Simulation summary

Ge (Fd-3m), (111) surface, 29.5 Å slab, cut between atomic planes 2.46 Å apart, reconstructed in a cell of 4.02 × 6.96 Å, on one of the slab's two faces, for the outermost Ge atom by r2SCAN => Bader charge 0.04 e, shortest Ge-Ge distance (the lower of its 2 distinct values) 2.439 Å, shortest Ge-Ge distance (the higher of its 2 distinct values) 2.44 Å
ZrAl3 (I4/mmm), (101) surface, D023 structure, 15.6 Å slab, with a stepped cut in a cell of 8.00 × 9.06 Å at 77°, on one of the slab's two faces, for the Zr atom 0.94 Å below the outermost atom by r2SCAN => Bader charge 0.82 e, shortest Zr-Al distance 2.778 Å